First-principles data

When rhombohedral K₂Au₃Si₂ [R-3m] is calculated with DFT (r2SCAN), the total magnetic moment per atom is 0.00 μB/atom.

We ran r2SCAN+U on trigonal Mn₂PdF₆ [P-31m] and found that its total magnetic moment per atom is 0.89 μB/atom.

We ran DFT (PBE) on orthorhombic BaCa₆Cu [Cmcm] and found that its total magnetic moment per atom is 0.00 μB/atom.

We ran DFT (r2SCAN) on triclinic Ba₃WB₂O₉ [P1] and found that its total magnetic moment per atom is 0.00 μB/atom.

When monoclinic Cr₇Se₉Br₃ [Cm] is calculated with DFT (r2SCAN), the total magnetic moment per atom is 1.11 μB/atom.

When Nb2Mo3O14 [Cm] is calculated with r2SCAN+U, the total magnetic moment per atom is 0.00 μB/atom.

When rhombohedral CsNO₃ [R3m] is calculated with r2SCAN+rVV10, the total magnetic moment per atom is 0.00 μB/atom.

We ran DFT (r2SCAN) on Hf2Ta5Co6 [R-3m] and found that its total magnetic moment per atom is 0.00 μB/atom.

When tetragonal Cs₂RbCl₃ [P4/mmm] is calculated with r2SCAN+rVV10, the total magnetic moment per atom is 0.00 μB/atom.

When trigonal SrAl₂Ge₂ [P-3m1] is calculated with DFT (r2SCAN), the total magnetic moment per atom is 0.00 μB/atom.

When tetragonal ThGeO₄ [I4₁/a] is calculated with DFT (r2SCAN), the total magnetic moment per atom is 0.00 μB/atom.

We ran hybrid DFT (HSE06) on BaAg2PbS3 [P21/m] and found that its total magnetic moment per atom is 0.00 μB/atom.

We ran DFT (LDA) on monoclinic Sm₄MnNi₃Si₄ [Pm] (remark: 4f moments left out) and found that its total magnetic moment per atom is 0.00 μB/atom.

When triclinic AlSb₂Te₂Br₅ [P-1] is calculated with r2SCAN+D4, the total magnetic moment per atom is 0.00 μB/atom.

When tetragonal LaBiOSe₂ [P4/nmm] is calculated with r2SCAN+rVV10, the total magnetic moment per atom is 0.00 μB/atom.

When cubic LaPtSi [P2₁3] is calculated with DFT (r2SCAN), the total magnetic moment per atom is 0.00 μB/atom.

We ran r2SCAN+U on rhombohedral Ba₂NiSbO₆ [R-3m] and found that its total magnetic moment per atom is 0.00 μB/atom.

When Tl2HfCl6 [I4/m] is calculated with DFT (PBE), the total magnetic moment per atom is 0.00 μB/atom.

When monoclinic K₂CrTe₂ [C2/m] is calculated with r2SCAN+rVV10, the total magnetic moment per atom is 0.80 μB/atom.

When L12 VNi₃ is calculated with DFT (r2SCAN), the total magnetic moment per atom is 0.00 μB/atom.

When rhombohedral Cu₄TiSe₄ [R3m] is calculated with DFT (PBE), the total magnetic moment per atom is 0.00 μB/atom.

When tetragonal YbNi₂Ge₂ [I4/mmm] is calculated with DFT (r2SCAN), the total magnetic moment per atom is 0.00 μB/atom.

When tetragonal Ba₂ScPaO₆ [P4/mmm] is calculated with DFT (r2SCAN), the total magnetic moment per atom is 0.00 μB/atom.

We ran DFT (r2SCAN) on Sn2GeAs2 [P-3m1] and found that its total magnetic moment per atom is 0.00 μB/atom.

We ran DFT (PBE) on trigonal YF [P-3m1] and found that its total magnetic moment per atom is 0.00 μB/atom.

We ran r2SCAN+U on rhombohedral Mn₂ScTaO₆ [R3] and found that its total magnetic moment per atom is 0.00 μB/atom.

We ran DFT (r2SCAN) on K2Cu2Cd(CN)6 [C2/m] and found that its total magnetic moment per atom is 0.00 μB/atom.

We ran DFT (r2SCAN) on cubic HfCoP [F-43m] and found that its total magnetic moment per atom is 0.00 μB/atom.

When trigonal ThNI [P-3m1] is calculated with r2SCAN+rVV10, the total magnetic moment per atom is 0.00 μB/atom.

We ran DFT (r2SCAN) on YPdSn [Pnma] and found that its total magnetic moment per atom is 0.00 μB/atom.

We ran DFT (r2SCAN) on Cu2ZnSnSe2S2 [Fmm2] and found that its total magnetic moment per atom is 0.00 μB/atom.

We ran r2SCAN+rVV10 on CsRb4F5 [P4/m] and found that its total magnetic moment per atom is 0.00 μB/atom.